At the r2SCAN+rVV10 level, the etch step (*O)2(*S)SiF + H2O(g) → (*O)(*S)SiF(OH) + *OH (H2O breaking the Si-O back bond; S in place of one of the site's O neighbours) on SiO2(101) (α-cristobalite) with a surface hydroxyl density of 4.9 nm⁻² in the form of single silanols (in-plane supercell area: 1.63 nm2) shows a Si-O distance of the newly formed bond in the product of 1.65 angstrom and an O-H distance of the newly formed bond in the product of 0.97 angstrom.